First-principles data

Compound; Case; Method; Remark; Result
one Sn atom on free-standing pristine monolayer GaS; where it lands, in a periodic sheet of 64 atoms; r2SCAN+rVV10; -; "highest occupied eigenvalue aligned to the electrostatic vacuum potential on the atom's side -4.41 eV; LUMO level, with the atom-side vacuum level as zero -3.83 eV"
3C-SiC (space group F-43m) doped with 1.5×10²¹ cm⁻³ As occupying 3.12% of the C sites; regularly spaced neutral dopants, constrained to the pristine r2SCAN cell, no SO coupling; TASK on r2SCAN geometries; the same calculation in HSE06 missed its lab check; calculated shift in bandgap energy from the undoped to the doped crystal (host-like band edges) -0.196 eV
H interstitial in an amorphous In-Zn mixed oxide (In:Zn = 1:1 by moles of metal); realization no. 5 of the 162-atom cell, electron chemical potential at the CBM, atomic reference ½H₂; HSE06; "a learned potential made the glass; not checked against measurements; the trap may ionise in a larger cell"; ΔE_f of OH adjacent to two trapped electrons at its lowest-energy site (q = -1) 0.39 eV
vacuum-separated HfO₂ (001) slab containing 6 cation planes and constructed from the tetragonal structure (space group P42/nmc); hkl in the 3.6 × 3.6 × 5.2 Å cell setting, O → 2 F substitution at a coverage of 1 per 25 Å² on each surface; r2SCAN+rVV10; "not checked against measurements; the film left that phase as it relaxed, and what it became depends on the search"; "expansion (+) or contraction (−) of the 1–2 cation layer spacing relative to bulk (numbering starts at the outermost layer, both faces averaged) 1.4 %; expansion (+) or contraction (−) of the 2–3 cation layer spacing relative to bulk (numbering starts at the outermost layer, both faces averaged) 1.4 %; expansion (+) or contraction (−) of the 3–4 cation layer spacing relative to bulk (numbering starts at the outermost layer, both faces averaged) 1.3 %"